First-principles data

## Na3V6N11 (space group P4bm), (100)-plane biaxial strain: +3.6%
r2SCAN+D3(BJ) results
directional harmonic mean hole mass ⟨1/mh*⟩⁻¹: 1.816 m₀

## Pb2CdWO6 (space group Imm2)
GGA-PBEsol results
remark: doubtful
directional harmonic mean hole mass ⟨1/mh*⟩⁻¹: 1.452 m₀

## Si5GeN8 (space group Pm)
GGA-PBE results
directional harmonic mean hole mass ⟨1/mh*⟩⁻¹: 1.110 m₀

## InGaAlAs3 (space group Cm)
GGA-PBE results
directional harmonic mean hole mass ⟨1/mh*⟩⁻¹: 0.067 m₀

## La2Y3LuO9 (space group Cm), (100) biaxial strain, ε∥ = -3%, ε⊥ = 0
GGA-PBE results
remark: doubtful
directional harmonic mean hole mass ⟨1/mh*⟩⁻¹: 3.997 m₀

## CuGaSSe (space group Cc), (100)-plane biaxial strain: +2.4%
RPBE results
remark: doubtful: the gap is so narrow that the bands may be inverted
directional harmonic mean hole mass ⟨1/mh*⟩⁻¹: 0.477 m₀

## SrGa2As2 (space group P21/c), (001)-plane biaxial strain: -3%
TASK results
remark: doubtful: the k-points may have missed a band edge, or a crossing of bands
directional harmonic mean hole mass ⟨1/mh*⟩⁻¹: 0.742 m₀

## YSc2AlN4 (space group Cm), (100)-plane biaxial strain: +1.5%
GGA-PBEsol results
remark: doubtful: the gap is so narrow that the bands may be inverted
directional harmonic mean hole mass ⟨1/mh*⟩⁻¹: 0.441 m₀

## Rb4Si2GeCS2 (space group Cm)
GGA-PBE results
remark: doubtful
directional harmonic mean hole mass ⟨1/mh*⟩⁻¹: 1.884 m₀

## Sr2AlNbO6 (space group P4/mmm), (100)-plane biaxial strain: -2%
rSCAN results
remark: doubtful
directional harmonic mean hole mass ⟨1/mh*⟩⁻¹: 1.264 m₀

## Na2YAgBr6 (space group Fm-3m)
r²SCAN results
directional harmonic mean hole mass ⟨1/mh*⟩⁻¹: 0.692 m₀

## CdSn3O4 (space group P4mm), keeping the MgSn3O4 lattice
rev-vdW-DF2 results
remark: doubtful: the gap is so narrow that the bands may be inverted
directional harmonic mean hole mass ⟨1/mh*⟩⁻¹: 0.746 m₀